DFT results

GeSb$_{2}$Se$_{4}$, neutral selenium vacancy (site 2 of 4) in a sheet, periodic cell with 28 atoms by LDA (remark: doubtful) -> electron affinity (EA) 4.92 eV
NiMnTe$_{2}$ (space group P-3m1, #164), (10-10) face, 3.5 Å thick layer by PBE -> work function Φ 4.57 eV
ordered MoSe$_{0.75}$S$_{1.25}$ (space group Cm, #8), neutral selenium-on-molybdenum antisite defect (site 1 of 4), periodic cell with 24 atoms by PBE+D3(BJ) -> computed largest E$_{g}$ near the Fermi energy 0.359 eV, computed electronic gap between occupied and empty levels 0.000 eV
ordered Al$_{0.5}$In$_{0.5}$N (space group R3m, #160), carbon-on-nitrogen substitution (next to 3 Al and 1 In), 12.5% C substitution by PBEsol -> cell parameter a 3.324 angstrom, unit-cell edge length c 16.37 angstrom, ⟨d⟩ from the doped site to its 4 NNs 2.057 angstrom, per-atom volume change ΔV/V$_{0}$ 1.544 %
ordered Ta$_{1.5}$Nb$_{0.5}$O$_{5}$ (space group Pm, #6), fluorine-on-oxygen substitution (site 8 of 10), 5% F substitution by LDA -> cell parameter a 3.830 angstrom, lattice parameter b 3.826 angstrom, unit-cell edge length c 13.00 angstrom, ⟨d⟩ from the doped site to its 2 NNs 2.049 angstrom, per-atom volume change ΔV/V$_{0}$ 0.729 %
V$_{3}$Bi$_{3}$N$_{8}$ (space group Pm, #6), antimony-on-bismuth substitution (site 1 of 3), substituted fraction x = 1/6 by RPBE (remark: doubtful: it includes the strain energy of another functional's geometry) -> energy of substitution -0.33 eV
ZrTiCN (space group P4/mmm, #123) by r2SCAN -> DOS near E$_{F}$ (about ±0.2 eV) 0.317 states/eV per atom, mean carrier speed at the Fermi energy 6.410 10⁵ m/s
C15 Pt$_{2}$Sr, neutral strontium vacancy, periodic cell with 24 atoms by PBEsol -> DOS near E$_{F}$ (about ±0.4 eV) 0.501 states/eV per atom
BaScAlB2O7 (space group R3) by PBEsol -> electron band mass 0.57 mₑ
Ga$_{7}$PAs$_{5}$Sb (space group Cm, #8), neutral phosphorus-on-arsenic antisite defect (site 3 of 5), periodic cell with 42 atoms by HSE06 -> computed largest E$_{g}$ near the Fermi energy 0.526 eV, computed electronic gap between occupied and empty levels 0.526 eV
Al$_{3}$AuLa (space group I4mm, #107) by r2SCAN (remark: doubtful: it includes the strain energy of another functional's geometry) -> ΔE$_{f}$ -0.73 eV/atom
LaOH (space group P4/nmm, #129) by PBE0@PBE -> computed band gap 4.16 eV